Simulation summary

gas-phase reaction BeI2 → BeI + I by PBE0-D3(BJ) → Be-L bond length in the reactant (L = leaving ligand, bound through I) 2.159 Å, total bond order to the leaving ligand (Wiberg-Mayer analysis) 0.66, relaxed force constant of the breaking bond 208 N/m, QTAIM charge of the leaving ligand in the reactant -0.81 e, non-ZPE-corrected dissociation energy to fragments in their unrelaxed geometries 412 kJ/mol